DFT results

At the r2SCAN on HSE06 geometries level, a substitutional Tc impurity at the Al site (TcAl) in wurtzite AlN (charge -1, spin 5/2, about C3v symmetry, nucleus: N with 4 Al at 1.89 to 1.90 Å, 3.16 Å from the atom with the most spin) (remark: in a test radical the isotropic part was over 25% off the all-electron value) shows a ¹⁴N isotropic hyperfine coupling constant of 2.55 MHz and a nitrogen-14 anisotropic hyperfine parameter (A∥ − a)/2 of 0.37 MHz.